DFT results

MACE-MPA-0 (machine-learned potential) run on trigonal ordered Mg₀.₂₅Cd₀.₇₅Se₀.₇₅Te₀.₂₅ (space group P3m1) finished: shear modulus (Hill average) = 13.18 GPa, Young's modulus (Hill average) = 35.46 GPa, elastic constant C11 = 58.09 GPa, elastic constant C12 = 32.29 GPa, elastic constant C13 = 25.69 GPa, elastic constant C33 = 60.92 GPa
DFT-PBEsol run on tetragonal Ag₂Cu (space group P4/nmm) finished: density of states within about 0.4 eV of the Fermi level = 0.283 states/eV per atom
DFT-r2SCAN run on rhombohedral IrNi (space group R3̄m), (101̄0) face, slab thickness = 4.6 Å finished: work function = 5.2 eV
DFT-PBEsol run on tetragonal potassium uranate (space group I4/mmm), vanadium on the uranium site, 20% V substitution finished: calculated widest gap near the Fermi level = 1.870 eV, calculated gap between filled and empty levels = 0.000 eV
r2SCAN+rVV10 run on tetragonal CoNi₆Cu (space group P4/mmm), zinc on the nickel site (next to 4 Co and 8 Ni), 1 of 24 replaced finished: substitution energy = -0.1 eV
DFT-PBEsol run on tetragonal ordered Hf₀.₇₅Ti₀.₂₅Mo₂ (space group P4̄m2) finished: volume = 17 Å³/atom
DFT-HSE06 run on orthorhombic LaAgZn₂ (space group Pnma), (001) face, slab thickness = 15.3 Å finished: calculated band gap = 0.0 eV
DFT-r2SCAN run on Au2CuAg3In8 (space group P1) finished: density of states within about 0.4 eV of the Fermi level = 0.365 states/eV per atom, energy of mixing from AuAg2In4 and AuCu2In4 in the C2/m structure = 7.703 meV/atom
mBEEF run on monoclinic Mg₂Au₃Ag₄ (space group C2/m), neutral magnesium self-interstitial, 36 atoms/cell finished: density of states within about 0.4 eV of the Fermi level = 0.260 states/eV per atom
DFT-r2SCAN run on tetragonal Ca₂Zn₇Al (space group P4̄m2) finished: lattice constant a = 4.107 Å, lattice constant c = 11.03 Å
r2SCAN-L run on cubic niobium monoxide (space group Pm3̄m) finished: density of states within about 0.4 eV of the Fermi level = 0.396 states/eV per atom
DFT-r2SCAN run on orthorhombic SrAs (space group Immm), (100) face, slab thickness = 6.9 Å (remark: doubtful: the gap is so narrow that the bands may be crossed or inverted) finished: calculated band gap = 0.1 eV
vdW-DF3-opt2 run on tetragonal ordered TiIn₀.₈Ga₀.₂ (space group P4/mmm), (110) face, slab thickness = 8.3 Å finished: work function = 4.3 eV
DFT (LDA) run on tetragonal SrAl₃Si (space group I4mm) finished: density of states within about 0.4 eV of the Fermi level = 0.389 states/eV per atom
DFT-r2SCAN run on TaNbMoP3 (space group Amm2) finished: formation energy = -0.9 eV/atom
DFT-PBEsol run on Sr4Mg3 (space group I4/mmm) finished: formation energy = 0.0 eV/atom